w-aluminum nitride, zinc–germanium defect pair (ZnAl–GeAl), in its lowest form at each charge / HSE06 hybrid DFT (remark: not checked against measurements) / Fermi level above EV at which the stable charge state changes between +1 and 0, for a hydrostatic volume change of -1.5%: 0.423 eV / Fermi level above EV at which the stable charge state changes between +1 and 0, for a hydrostatic volume change of +1.5%: 0.437 eV / thermodynamic transition level ε(+1/0) relative to the valence band maximum under -2% biaxial strain in the (001) plane: 0.467 eV / thermodynamic transition level ε(+1/0) relative to the valence band maximum under +2% biaxial strain in the (001) plane: 0.361 eV / CTL (+1/0) from the valence band edge at -1% strain, [100] uniaxial loading, most favourable orientation: 0.441 eV / CTL (+1/0) from the valence band edge at +1% strain, [100] uniaxial loading, most favourable orientation: 0.415 eV
α-alumina [R3̄c], yttrium–magnesium defect pair (YAl–MgAl), in its lowest form at each charge / HSE06 hybrid DFT (remark: the supercell may bias an open shell's anisotropy; not checked against measurements) / Fermi level above EV at which the stable charge state changes between +1 and 0, for a hydrostatic volume change of -1.5%: 0.361 eV / Fermi level above EV at which the stable charge state changes between +1 and 0, for a hydrostatic volume change of +1.5%: 0.459 eV / thermodynamic transition level ε(+1/0) relative to the valence band maximum under -2% biaxial strain in the (001) plane: 0.215 eV / thermodynamic transition level ε(+1/0) relative to the valence band maximum under +2% biaxial strain in the (001) plane: 0.396 eV / CTL (+1/0) from the valence band edge at -1% strain, [100] uniaxial loading, most favourable orientation: 0.376 eV / CTL (+1/0) from the valence band edge at +1% strain, [100] uniaxial loading, most favourable orientation: 0.415 eV
rhombohedral lanthanum aluminate, vacancy–magnesium defect pair (VAl–MgAl), in its lowest form at each charge / HSE06 hybrid DFT (remark: rough, as the host's stress is far from linear; the pair may not be bound; not checked against measurements) / Fermi level above EV at which the stable charge state changes between -2 and -4, for a hydrostatic volume change of -1.5%: 1.574 eV / Fermi level above EV at which the stable charge state changes between -2 and -4, for a hydrostatic volume change of +1.5%: 1.487 eV / thermodynamic transition level ε(-2/-4) relative to the valence band maximum under +2% biaxial strain in the (001) plane: 1.450 eV / CTL (-2/-4) from the valence band edge at -1% strain, [100] uniaxial loading, most favourable orientation: 1.447 eV / CTL (-2/-4) from the valence band edge at +1% strain, [100] uniaxial loading, most favourable orientation: 1.490 eV
wurtzite gallium nitride [P6₃mc], iron–cadmium defect pair (FeGa–CdGa), in its lowest form at each charge / HSE06 hybrid DFT (remark: the spin is unsure; its two charges lie on unlike sites or axes; not checked against measurements) / Fermi level above EV at which the stable charge state changes between +1 and 0, for a hydrostatic volume change of -1.5%: 0.073 eV / Fermi level above EV at which the stable charge state changes between +1 and 0, for a hydrostatic volume change of +1.5%: 0.077 eV / thermodynamic transition level ε(+1/0) relative to the valence band maximum under +2% biaxial strain in the (001) plane: 0.095 eV / CTL (+1/0) from the valence band edge at -1% strain, [100] uniaxial loading, most favourable orientation: 0.001 eV / CTL (+1/0) from the valence band edge at +1% strain, [100] uniaxial loading, most favourable orientation: 0.057 eV